r2SCAN+rVV10 predicts that the etch step (*Si)2Si(OH)2 + OH(g) → (*Si)Si(OH)3 + *Si• (OH• breaking the Si-Si back bond; once the site has reacted with 1 H2O) on mono-H-terminated Si(111), one H per top-layer Si (1.15 nm² supercell) (remark: the path was followed in a higher electronic state) has a bond length of the newly formed Si–O bond in the product state of 1.64 angstrom.
r2SCAN+rVV10 gives the reaction O-H* + O-Si(OH)3* → (O)2Si(OH)2* + H2O (condensation; following O-H* + SiCl4 → O-SiCl3* + HCl and then O-SiCl3* + H2O → O-SiCl2(OH)* + HCl and then O-SiCl2(OH)* + H2O → O-SiCl(OH)2* + HCl and then O-SiCl(OH)2* + H2O → O-Si(OH)3* + HCl; the grafted Si is bonded to one O of the surface) on amorphous SiO2 with 4.1 OH per nm² (1.45 nm² cell) (remark: one patch of a glass that a learned potential made) a d(Si–O) of the new bond in the product of 1.67 angstrom and a d(H–O) of the new bond in the product of 0.97 angstrom.